MnCoRhGa (F-43m), (110) surface, ending in MnCoRhGa over MnCoRhGa by r2SCAN => vacuum work function 4.66 eV
low-temperature Ru2Ge3, (100) surface, Ge-terminated, with 2 Ru beneath, from the bulk band edges by HSE06 => electron affinity 3.72 eV
LiNbO3-type lithium tantalate by r2SCAN => spin-orbit-corrected cohesive energy E_coh 6.47 eV per atom
BaBi2S4 (Cmcm), (130) surface, BaS-terminated, with 2 S beneath by r²SCAN+rVV10 => scalar surface stress ½ Tr f (positive if tensile) 0.1 N/m